Calculated properties

compound; space group; case; functional; calculated direct gap Eg,dir [eV]
In₂O₅Zn₂; R3m; (112̄0)-oriented surface, t_film = 3.4 Å; HSEsol+SOC; 2.500